Calculated properties

Na₂H₂Se (space group C2/c); DFT (r2SCAN); me* along b: 0.34 m_0; electron m* at 8° relative to the a–b plane normal: 0.35 m_0; electron effective mass me* at 8° from a: 0.65 m_0
C₁₆H₁₄MnN₈ (space group P2₁/c); r²SCAN+rVV10; incompressibility: 10 GPa
cubic CsSnBr3 (space group Pm-3m); r²SCAN+rVV10; number of electrons in occupied 5p states per Cs atom: 6.0; band center ε_5p − E_VBM of occupied Cs states: -9.72 eV; number of electrons in occupied 5s states per Sn atom: 1.9; band center ε_5s − E_VBM of occupied Sn states: -6.68 eV; number of electrons in occupied 5p states per Sn atom: 1.6; number of electrons in occupied 4p states per Br atom: 5.5
ZrAgAl₂ (space group P4/mmm); DFT (r2SCAN); shear modulus G: 64.4 GPa; E: 162 GPa; Poisson's ratio: 0.26; density ρ: 5.95 g/cc; K: 113 GPa; universal anisotropic index: 0.32
ZnVSF5 (space group P-1); r²SCAN+U; elastic constant C45: 4.3 GPa; elastic constant C46: -0.5 GPa; elastic constant C56: -0.8 GPa
PrTbO₂Br₂ (space group P4mm); r²SCAN+rVV10 (remark: 4f levels left out); energy above the convex hull: 17 meV per atom; density ρ: 6.64 g/cc
Ti₆WCo₅ (space group Immm); DFT (r2SCAN); calculated band gap with SOC: 0.00 eV
Zn₂Ga₆Al₃ (space group R-3m); DFT (r2SCAN); EFG Vzz (Zn): -2.96 ×10²¹ V/m²; η of the EFG at Zn: 0.00; Zn quadrupolar coupling magnitude: 8.74 MHz; frequency of the uppermost Zn NQR line: 2.62 MHz